| crystal | system | functional | remark | result |
|---|---|---|---|---|
| the reaction RhF5* + AlH3F* → RhHF5* + AlH2F* on Al/Rh-terminated RhAl(110) | - | harmonic transition-state theory on RPBE//rev-vdW-DF2 | only an estimate, as no saddle converged; further bonds break past the saddle | log10 of the forward rate constant in s⁻¹ (200 °C, per site at unit coverages) -6.3; log10 of the forward rate constant in s⁻¹ (300 °C, per site at unit coverages) -3.0; log10 of the forward rate constant in s⁻¹ (400 °C, per site at unit coverages) -0.8 |
| CH₃C(C)CHC(C)CH₃(ads) → CH₃C(C)CHCCH₃(ads) + C(ads) on Ru(0001) | - | harmonic transition-state theory on rev-vdW-DF2 | this method missed its lab check on barriers | log10 of the forward rate constant in s⁻¹ (200 °C) -4.0; log10 of the forward rate constant in s⁻¹ (300 °C) -1.0; log10 of the forward rate constant in s⁻¹ (400 °C) 1.1; log10 of the backward rate constant in s⁻¹ (300 °C, per site at unit coverages) 2.7 |
| CH₂CHC + O → CH₂CC + OH reaction with all species adsorbed on Ir(211) | - | harmonic transition-state theory on rev-vdW-DF2 | this method missed its lab check on barriers | log10 of the forward rate constant in s⁻¹ (200 °C, per site at unit coverages) -3.7; log10 of the forward rate constant in s⁻¹ (300 °C, per site at unit coverages) -0.7; log10 of the forward rate constant in s⁻¹ (400 °C, per site at unit coverages) 1.4; log10 of the backward rate constant in s⁻¹ (300 °C, per site at unit coverages) -1.7 |
| H-transfer step from adsorbed C₂H₅ to the Pt(111) surface, C₂H₅* → C₂H₄* + H* | - | harmonic transition-state theory on r2SCAN+rVV10//rev-vdW-DF2 | the same calculation in rev-vdW-DF2 missed its lab check on barriers | log10 of the forward rate constant in s⁻¹ (200 °C) 7.6; log10 of the forward rate constant in s⁻¹ (300 °C) 8.4; log10 of the forward rate constant in s⁻¹ (400 °C) 9.0; log10 of the backward rate constant in s⁻¹ (300 °C, per site at unit coverages) 4.5 |
| surface reaction cyclo[CH(SiI₂)CHCHCHCH](ads) → Cp(ads) + SiI₂(ads) on Si-terminated C49-TiSi₂(021) (a < c < b setting) | - | harmonic transition-state theory on RPBE//rev-vdW-DF2 | - | log10 of the forward rate constant in s⁻¹ (200 °C) 8.3; log10 of the forward rate constant in s⁻¹ (300 °C) 9.5; log10 of the forward rate constant in s⁻¹ (400 °C) 10.4 |
| the reaction Ta(NH)F5* + H* → Ta(NH)F4* + HF* on N-terminated ε-TaN(10-11) | - | harmonic transition-state theory on RPBE//rev-vdW-DF2 | freeing the products takes more than this barrier; the barrier may be far too high, as the path may not begin at the reactant's lowest pose; only an estimate, as no saddle converged; a reactant or product has no intact minimum | log10 of the forward rate constant in s⁻¹ (200 °C, per site at unit coverages) -2.8; log10 of the forward rate constant in s⁻¹ (300 °C, per site at unit coverages) -0.1; log10 of the forward rate constant in s⁻¹ (400 °C, per site at unit coverages) 1.8 |
| Mo(OH)F₄(ads) → MoF₄(ads) + OH(ads) on Mo(110) | - | harmonic transition-state theory on r2SCAN+rVV10//rev-vdW-DF2 | the same calculation in rev-vdW-DF2 missed its lab check on barriers | log10 of the forward rate constant in s⁻¹ (200 °C) 11.9; log10 of the forward rate constant in s⁻¹ (300 °C) 12.1; log10 of the forward rate constant in s⁻¹ (400 °C) 12.3; log10 of the backward rate constant in s⁻¹ (300 °C, per site at unit coverages) 6.5 |
| dissociation of adsorbed CH₃O into adsorbed HCHO and an adsorbed H atom on Al-terminated γ-TiAl(110) | - | harmonic transition-state theory on optB88-vdW//rev-vdW-DF2 | the same calculation in rev-vdW-DF2 missed its lab check on barriers | log10 of the forward rate constant in s⁻¹ (200 °C) -2.2; log10 of the forward rate constant in s⁻¹ (300 °C) 0.3; log10 of the forward rate constant in s⁻¹ (400 °C) 2.0; log10 of the backward rate constant in s⁻¹ (300 °C, per site at unit coverages) -1.1 |
| the reaction AlClI3* → AlClI2* + I* on Al-terminated Al3Ta(110) | - | harmonic transition-state theory on RPBE//rev-vdW-DF2 | a bond is so stretched that an adsorbate may be little more than its pieces | log10 of the forward rate constant in s⁻¹ (200 °C) 12.0; log10 of the forward rate constant in s⁻¹ (300 °C) 12.1; log10 of the forward rate constant in s⁻¹ (400 °C) 12.1 |
| F-transfer step from adsorbed BF₃ to the W(110) surface, BF₃* → BF₂* + F* | - | harmonic transition-state theory on rev-vdW-DF2 | this method missed its lab check on barriers | log10 of the forward rate constant in s⁻¹ (200 °C) 9.8; log10 of the forward rate constant in s⁻¹ (300 °C) 10.4; log10 of the forward rate constant in s⁻¹ (400 °C) 10.8; log10 of the backward rate constant in s⁻¹ (300 °C, per site at unit coverages) 10.5; log10 of the reaction probability per collision from the gas (300 °C) -0.7 |
| reaction AlCpI* → AlI* + (Cp)* on Al/Ni-terminated NiAl(110) | - | harmonic transition-state theory on rev-vdW-DF2 | this method missed its lab check on barriers; the saddle has no imaginary mode on a rigid slab | log10 of the forward rate constant in s⁻¹ (200 °C) 5.2; log10 of the forward rate constant in s⁻¹ (300 °C) 6.3; log10 of the forward rate constant in s⁻¹ (400 °C) 7.1; log10 of the backward rate constant in s⁻¹ (300 °C, per site at unit coverages) 8.7 |
| the reaction HMe-amd* → Me-amd* + H* on Al/Sc-terminated Al3Sc(111) | HMe-amd: N,N'-dimethylacetamidine, Me-amd: N,N'-dimethylacetamidinate | harmonic transition-state theory on rev-vdW-DF2 | this method missed its lab check on barriers | log10 of the forward rate constant in s⁻¹ (200 °C) 7.6; log10 of the forward rate constant in s⁻¹ (300 °C) 8.7; log10 of the forward rate constant in s⁻¹ (400 °C) 9.6; log10 of the backward rate constant in s⁻¹ (300 °C, per site at unit coverages) 2.2; log10 of the reaction probability per collision from the gas (300 °C) 0.0 |